lithium tetrafluoroaluminate [Cmmm, no. 65] by HSE06@PBE → calculated min. direct gap 9.946 eV
In5GaSe5S [P3m1], +1.5% uniaxial strain along [1-100] by r²SCAN+D3(BJ) → calculated band gap 0.54 eV
Al₂GaSrAs [P3m1, no. 156] by GGA-PBEsol → density of states within about 0.2 eV of the Fermi energy 0.269 states/eV per atom
Co₄FeDy [P6̄m2, no. 187], +1% (0001) biaxial strain by GGA-PBEsol → net magnetic moment μ 2.12 μ_B/atom
ordered Hf₀.₅Zr₀.₅O₂ [Pc, no. 7], +2.25% (010) biaxial strain by GLLB-SC → calculated band gap 6.74 eV
ordered In₀.₅Ga₀.₅N [P4/mmm, no. 123] by GGA-PBEsol → cell parameter a 3.165 Å, unit-cell parameter c 4.469 Å, calculated density 7.882 g/cm³, mean nearest-neighbor separation 2.234 Å, minimum first-shell distance around N 2.234 Å, longest N–X distance (X = first-shell neighbor) 2.238 Å
TiZrBa₂O₆ [P4/mmm, no. 123], +1.5% [001] uniaxial strain by DFT-LDA → E(ε) − E(0) 2.342 meV/atom
ordered W₀.₅Mo₀.₅O₃ [P4/mmm, no. 123], at a pressure of 3 GPa by r2SCAN meta-GGA → average volume per atom 13.5 Å^3/atom
cubic zirconia by SevenNet-l3i5 (machine-learned potential) → ΔE (vs. Pbcn phase) 14.89 meV/atom
LaSi₂NbO₈ [I4̄m2, no. 119], +1.5% (001) biaxial strain by GGA-PBE → lattice strain Δd/d0 of the (001) planes -0.782 %
ordered Hf₀.₂Ti₀.₈N [Immm, no. 71], at a pressure of 4 GPa by SevenNet-l3i5 (machine-learned potential) → average volume per atom 9.9 Å^3/atom
HfMgSi₂O₇ [C2, no. 5], +1.2% (010) biaxial strain by GGA-PBEsol → electron effective mass m* 0.57 mₑ
SnCuO₂ [P4/nmm, no. 129] by r2SCAN meta-GGA (remark: doubtful: it includes the strain energy of another functional's geometry) → formation energy per atom -0.99 eV/atom
IrMgAs₂ [R3m, no. 160] by PET-OMAD-S (machine-learned potential) → elastic modulus C11 95.58 GPa, elastic modulus C12 108.2 GPa, elastic modulus C13 56.24 GPa, elastic modulus C33 80.86 GPa, elastic modulus C44 -19.65 GPa
lutetium tantalate [I4̄m2, no. 119] by GGA-PBE → formation energy per atom -3.27 eV/atom
barium chloride [P6̄2m, no. 189], -1.5% [112̄0] uniaxial strain by PBE+D3 → calculated band gap 4.72 eV